First-principles data

At the r2SCAN level, InGa2Al4PAs6 [Cm] (remark: doubtful: it includes the strain energy of another functional's geometry) shows a formation energy referenced to the Cm phases of Ga3Al4PAs6 and In3Al4PAs6 of 4.839 meV atom⁻¹.